DFT results

- Be₃HgS₃Se [P3m1, no. 156]: MGGAC hole effective mass mh* harmonically averaged over directions 0.763 mₑ
- ScCu2AlO4 [P-3m1]: r2SCAN (remark: doubtful) hole effective mass mh* harmonically averaged over directions 2.425 mₑ
- Tl₂SBr₃Cl₃ [Fmm2, no. 42]: PBEsol (remark: doubtful) hole effective mass mh* harmonically averaged over directions 0.949 mₑ
- Li₂Al₂Se₃Te [C2, no. 5]: r2SCAN (remark: doubtful) hole effective mass mh* harmonically averaged over directions 0.617 mₑ